Simulation summary

| Compound | Symmetry | System | Functional | Result |
|---|---|---|---|---|
| BaZnO2 (barium zincate) | No. 152 | uniaxial strain ∥ [0001]: -3.6%, transverse dimensions constant | HSE06 hybrid DFT | calculated smallest valence-to-conduction band gap at the same k-point 4.191 eV |
| Al2BeSiN4 | No. 121 | - | AFQMC | E_coh 5.815 eV/atom |